Simulation summary

Formula; Space group; Method; Remark; Mean density of states in a window of roughly ±0.4 eV centred on EF [states/eV per atom]
Ti5NbAl2C4; P3m1; LDA; -; 0.332
CaMg3Hf4Co6; Pm; vdW-DF2; doubtful: the average over energy may be far from the value at the Fermi level itself, and can even change the other way; 0.785
Ta4ZrTe10; R3m; r2SCAN+rVV10; -; 0.634
ordered Hf0.5Ti0.5ZrCoSi3; Cm; GGA-PBEsol; -; 0.725